{"compound": "Pt substituting for Si near the interface between Si₄O₅N₂ and Si(001)", "system": "3.4 Å from interface 1 on the Si side", "method": "r2SCAN", "remark": "one site in one model", "E(0/-1) − E_V, with E_V of Si [eV]": 0.62}
{"compound": "O vacancy with added 2 H near the interface of SiO2 on Si(001) (model 3)", "system": "1.8 Å deep in a-SiO₂, measured from interface 1", "method": "HSE06", "remark": "one site in one model; a metastable level; the passivant doesn't stay bonded at the defect; this method missed its lab check", "E(+2/+1) − E_V, with E_V of Si [eV]": 0.61}